SiC (P63mc, #186), interstitial nitrogen at the basal 90° Shockley partial with an silicon core, 4H polytype, Burgers vector 1/3⟨1-100⟩, line along ⟨11-20⟩, glide plane (0001), core structure: glide set, with the single-period reconstruction, one defect per 12.3 Å of line
functional: HSE06 on r²SCAN geometries
remark: the same calculation in r2SCAN missed its lab check in Si
binding energy to the dislocation (positive if they attract, charge 0): 3.65 eV
binding energy to the dislocation (positive if they attract, charge +1): 4.13 eV
binding energy to the dislocation (positive if they attract, charge -1): 3.73 eV